compound & symmetry & theory & remark & result \\
\hline
Li2InGa4 & C2/m & PET-MAD-S 1.6 (machine-learned potential) & doubtful: it relaxed to a cell whose proportions differ from the given one's by over 8% & mean atomic volume 18.5 Å3/atom \\
Ge9Si2C & P3m1 & MACE-MPA-0 (machine-learned potential) & without LO-TO splitting & highest-frequency Γ mode without LO–TO splitting 471 cm⁻¹ \\